La2Ni4ZnSi3 (P-4m2, #115) was studied in DFT (r2SCAN), where its elongation of the crystal's equilibrium form equals 1, its particle flatness (Wulff model) equals 1.05, its area fraction of the dominant facet family in the Wulff shape equals 43.7 %, its weighted surface energy γ̄ (Wulff shape) equals 1.33 J m-2, its nanoparticle formation energy (size 5 nm) equals -0.509 eV per atom and its degree of sphericity of the equilibrium crystal habit equals 0.95. La2Ni2Te (P-6m2, #187) was studied in r2SCAN+rVV10, where its elongation of the crystal's equilibrium form equals 1, its particle flatness (Wulff model) equals 1.107, its weighted surface energy γ̄ (Wulff shape) equals 0.99 J m-2, its nanoparticle formation energy (size 5 nm) equals -0.651 eV per atom and its degree of sphericity of the equilibrium crystal habit equals 0.95. CdGa2SnAs4 (I-42m, #121) was studied in r2SCAN+rVV10, where its elongation of the crystal's equilibrium form equals 1, its particle flatness (Wulff model) equals 1.02, its area fraction of the dominant facet family in the Wulff shape equals 44 %, its weighted surface energy γ̄ (Wulff shape) equals 0.756 J m-2, its nanoparticle formation energy (size 5 nm) equals -0.136 eV per atom and its degree of sphericity of the equilibrium crystal habit equals 0.94. Within r2SCAN+rVV10, Hf2N (P4_2/mnm, #136) is found to have an elongation of the crystal's equilibrium form of 1.05, a particle flatness (Wulff model) of 1, an area fraction of the dominant facet family in the Wulff shape of 47 %, a weighted surface energy γ̄ (Wulff shape) of 2.503 J m-2, a nanoparticle formation energy (size 5 nm) of -1.104 eV per atom and a degree of sphericity of the equilibrium crystal habit of 0.95. Within DFT (r2SCAN), Mg5CdS6 (C2/m, #12) is found to have an elongation of the crystal's equilibrium form of 1, a particle flatness (Wulff model) of 1, an area fraction of the dominant facet family in the Wulff shape of 67 %, a weighted surface energy γ̄ (Wulff shape) of 0.466 J m-2, a nanoparticle formation energy (size 5 nm) of -1.428 eV per atom and a degree of sphericity of the equilibrium crystal habit of 0.81. ThZr5N5 (C2/m, #12) was studied in DFT (r2SCAN), where its elongation of the crystal's equilibrium form equals 1.02, its particle flatness (Wulff model) equals 1.037, its area fraction of the dominant facet family in the Wulff shape equals 33 %, its weighted surface energy γ̄ (Wulff shape) equals 1.46 J m-2, its nanoparticle formation energy (size 5 nm) equals -1.475 eV per atom and its degree of sphericity of the equilibrium crystal habit equals 0.83. BaTe2O6 (Cmcm, #63) was studied in DFT (r2SCAN), where its elongation of the crystal's equilibrium form equals 1.23, its particle flatness (Wulff model) equals 1.16, its area fraction of the dominant facet family in the Wulff shape equals 39 %, its weighted surface energy γ̄ (Wulff shape) equals 0.711 J m-2, its nanoparticle formation energy (size 5 nm) equals -1.595 eV per atom and its degree of sphericity of the equilibrium crystal habit equals 0.92. chalcopyrite CuBSe2 was studied in r2SCAN+rVV10, where its elongation of the crystal's equilibrium form equals 1.21, its particle flatness (Wulff model) equals 1, its area fraction of the dominant facet family in the Wulff shape equals 50 %, its weighted surface energy γ̄ (Wulff shape) equals 0.51 J m-2, its nanoparticle formation energy (size 5 nm) equals -0.119 eV per atom and its degree of sphericity of the equilibrium crystal habit equals 0.89. Within r2SCAN+rVV10, TaNb2VSe8 (R3m, #160) is found to have an elongation of the crystal's equilibrium form of 1, a particle flatness (Wulff model) of 4.41, an area fraction of the dominant facet family in the Wulff shape of 54 %, a weighted surface energy γ̄ (Wulff shape) of 0.40 J m-2 and a nanoparticle formation energy (size 5 nm) of -0.845 eV per atom. Within DFT (r2SCAN), TiTaC (Pnma, #62) is found to have an elongation of the crystal's equilibrium form of 1, a particle flatness (Wulff model) of 1.085, an area fraction of the dominant facet family in the Wulff shape of 32 %, a weighted surface energy γ̄ (Wulff shape) of 2.91 J m-2, a nanoparticle formation energy (size 5 nm) of -0.419 eV per atom and a degree of sphericity of the equilibrium crystal habit of 0.95. Within r2SCAN+rVV10, PdInSb (P4_2/mmc, #131) is found to have an elongation of the crystal's equilibrium form of 1.11, a particle flatness (Wulff model) of 1, an area fraction of the dominant facet family in the Wulff shape of 37 %, a weighted surface energy γ̄ (Wulff shape) of 0.815 J m-2, a nanoparticle formation energy (size 5 nm) of -0.248 eV per atom and a degree of sphericity of the equilibrium crystal habit of 0.96. Cu2HgSnTe2Se2 (C2, #5) was studied in r2SCAN+rVV10, where its elongation of the crystal's equilibrium form equals 1.02, its particle flatness (Wulff model) equals 1.114, its weighted surface energy γ̄ (Wulff shape) equals 0.47 J m-2, its nanoparticle formation energy (size 5 nm) equals -0.135 eV per atom and its degree of sphericity of the equilibrium crystal habit equals 0.95. Ti2CdN (P63/mmc) was studied in DFT (r2SCAN), where its elongation of the crystal's equilibrium form equals 1, its particle flatness (Wulff model) equals 1.01, its area fraction of the dominant facet family in the Wulff shape equals 45.5 %, its weighted surface energy γ̄ (Wulff shape) equals 1.79 J m-2, its nanoparticle formation energy (size 5 nm) equals -0.904 eV per atom and its degree of sphericity of the equilibrium crystal habit equals 0.93. HgBiAs (Pmn21) was studied in r2SCAN+rVV10, where its elongation of the crystal's equilibrium form equals 1.18, its particle flatness (Wulff model) equals 1.061, its area fraction of the dominant facet family in the Wulff shape equals 26 %, its weighted surface energy γ̄ (Wulff shape) equals 0.51 J m-2, its nanoparticle formation energy (size 5 nm) equals 0.106 eV per atom and its degree of sphericity of the equilibrium crystal habit equals 0.92. Within r2SCAN+rVV10, ZnTi6N4 (Cmcm, #63) is found to have an elongation of the crystal's equilibrium form of 1.1, a particle flatness (Wulff model) of 1.059, an area fraction of the dominant facet family in the Wulff shape of 50 %, a weighted surface energy γ̄ (Wulff shape) of 2.21 J m-2, a nanoparticle formation energy (size 5 nm) of -1.376 eV per atom and a degree of sphericity of the equilibrium crystal habit of 0.87. Within DFT (r2SCAN), orthorhombic SrNbO3 is found to have an elongation of the crystal's equilibrium form of 1, a particle flatness (Wulff model) of 1.04, an area fraction of the dominant facet family in the Wulff shape of 16 %, a weighted surface energy γ̄ (Wulff shape) of 1.415 J m-2, a nanoparticle formation energy (size 5 nm) of -2.951 eV per atom and a degree of sphericity of the equilibrium crystal habit of 0.96. ThCo2Ni3 (Cmmm, #65) was studied in DFT (r2SCAN), where its elongation of the crystal's equilibrium form equals 1.09, its particle flatness (Wulff model) equals 1.01, its area fraction of the dominant facet family in the Wulff shape equals 22 %, its weighted surface energy γ̄ (Wulff shape) equals 2.06 J m-2, its nanoparticle formation energy (size 5 nm) equals -0.016 eV per atom and its degree of sphericity of the equilibrium crystal habit equals 0.97. Nb4AlC2 (Cmcm, #63) was studied in DFT (r2SCAN), where its elongation of the crystal's equilibrium form equals 1.01, its particle flatness (Wulff model) equals 1.06, its area fraction of the dominant facet family in the Wulff shape equals 41 %, its weighted surface energy γ̄ (Wulff shape) equals 2.39 J m-2, its nanoparticle formation energy (size 5 nm) equals -0.278 eV per atom and its degree of sphericity of the equilibrium crystal habit equals 0.92. Al8As7N (F-43m) was studied in r2SCAN+rVV10, where its elongation of the crystal's equilibrium form equals 1, its particle flatness (Wulff model) equals 1, its area fraction of the dominant facet family in the Wulff shape equals 99 %, its weighted surface energy γ̄ (Wulff shape) equals 0.823 J m-2, its nanoparticle formation energy (size 5 nm) equals -0.438 eV per atom and its degree of sphericity of the equilibrium crystal habit equals 0.91. Within r2SCAN+rVV10, BaBiBS4 (C2/m) is found to have an elongation of the crystal's equilibrium form of 1.86, a particle flatness (Wulff model) of 1.13, an area fraction of the dominant facet family in the Wulff shape of 27 %, a weighted surface energy γ̄ (Wulff shape) of 0.356 J m-2, a nanoparticle formation energy (size 5 nm) of -1.047 eV per atom and a degree of sphericity of the equilibrium crystal habit of 0.86. Within DFT (r2SCAN), Zr2ZnN (Cmcm) is found to have an elongation of the crystal's equilibrium form of 1.05, a particle flatness (Wulff model) of 1.08, an area fraction of the dominant facet family in the Wulff shape of 33 %, a weighted surface energy γ̄ (Wulff shape) of 1.766 J m-2, a nanoparticle formation energy (size 5 nm) of -0.926 eV per atom and a degree of sphericity of the equilibrium crystal habit of 0.92. Within DFT (r2SCAN), MnNiAl2 (P4/mmm, #123) is found to have an elongation of the crystal's equilibrium form of 1, a particle flatness (Wulff model) of 1, a weighted surface energy γ̄ (Wulff shape) of 1.70 J m-2, a nanoparticle formation energy (size 5 nm) of -0.314 eV per atom and a degree of sphericity of the equilibrium crystal habit of 0.92. AlZr3N2 (P63/mmc) was studied in DFT (r2SCAN), where its elongation of the crystal's equilibrium form equals 1.38, its particle flatness (Wulff model) equals 1, its area fraction of the dominant facet family in the Wulff shape equals 48 %, its weighted surface energy γ̄ (Wulff shape) equals 1.83 J m-2, its nanoparticle formation energy (size 5 nm) equals -1.220 eV per atom and its degree of sphericity of the equilibrium crystal habit equals 0.91. Within r2SCAN+rVV10, ordered CdSn0.5Si0.5As2 (I-4, #82) is found to have an elongation of the crystal's equilibrium form of 1.02, a particle flatness (Wulff model) of 1, an area fraction of the dominant facet family in the Wulff shape of 40 %, a weighted surface energy γ̄ (Wulff shape) of 0.759 J m-2, a nanoparticle formation energy (size 5 nm) of -0.028 eV per atom and a degree of sphericity of the equilibrium crystal habit of 0.95. Within r2SCAN+rVV10, Ti2V2C3 (C2/m, #12) is found to have an elongation of the crystal's equilibrium form of 1.03, a particle flatness (Wulff model) of 1.053, an area fraction of the dominant facet family in the Wulff shape of 63 %, a weighted surface energy γ̄ (Wulff shape) of 2.52 J m-2, a nanoparticle formation energy (size 5 nm) of -0.596 eV per atom and a degree of sphericity of the equilibrium crystal habit of 0.84. Sc10Sn3Te3 (P-62m, #189) was studied in DFT (r2SCAN), where its elongation of the crystal's equilibrium form equals 1, its particle flatness (Wulff model) equals 1.1, its area fraction of the dominant facet family in the Wulff shape equals 52 %, its weighted surface energy γ̄ (Wulff shape) equals 0.92 J m-2, its nanoparticle formation energy (size 5 nm) equals -0.686 eV per atom and its degree of sphericity of the equilibrium crystal habit equals 0.93. Ca2Sn3O8 (C2/m) was studied in DFT (r2SCAN), where its elongation of the crystal's equilibrium form equals 1.049, its particle flatness (Wulff model) equals 1.41, its area fraction of the dominant facet family in the Wulff shape equals 34 %, its weighted surface energy γ̄ (Wulff shape) equals 1.06 J m-2, its nanoparticle formation energy (size 5 nm) equals -2.217 eV per atom and its degree of sphericity of the equilibrium crystal habit equals 0.91. La12Ni6Cd (Im-3) was studied in DFT (r2SCAN), where its elongation of the crystal's equilibrium form equals 1, its particle flatness (Wulff model) equals 1, its weighted surface energy γ̄ (Wulff shape) equals 0.88 J m-2, its nanoparticle formation energy (size 5 nm) equals -0.068 eV per atom, its degree of sphericity of the equilibrium crystal habit equals 0.98 and its {100} Wulff area fraction equals 9.1 %. Within DFT (r2SCAN), Hf4TaRu5 (P4/mmm, #123) is found to have an elongation of the crystal's equilibrium form of 1.02, a particle flatness (Wulff model) of 1, a weighted surface energy γ̄ (Wulff shape) of 2.445 J m-2, a nanoparticle formation energy (size 5 nm) of -0.436 eV per atom and a degree of sphericity of the equilibrium crystal habit of 0.94. Within r2SCAN+U, Li2Mn5F12 (C2/m) is found to have an elongation of the crystal's equilibrium form of 1.064, a particle flatness (Wulff model) of 1.21, an area fraction of the dominant facet family in the Wulff shape of 35 %, a weighted surface energy γ̄ (Wulff shape) of 0.49 J m-2, a nanoparticle formation energy (size 5 nm) of -2.926 eV per atom and a degree of sphericity of the equilibrium crystal habit of 0.90. Within r2SCAN+rVV10, La3Nb8O24 (C2/m) (remark: with most of the surface rearranged) is found to have an elongation of the crystal's equilibrium form of 1.05, a particle flatness (Wulff model) of 1.01, an area fraction of the dominant facet family in the Wulff shape of 29 %, a weighted surface energy γ̄ (Wulff shape) of 1.22 J m-2, a nanoparticle formation energy (size 5 nm) of -3.046 eV per atom and a degree of sphericity of the equilibrium crystal habit of 0.93. LiTaTeO6 (R3) was studied in DFT (r2SCAN) (remark: with most of the surface rearranged), where its elongation of the crystal's equilibrium form equals 1 and its particle flatness (Wulff model) equals 1.03.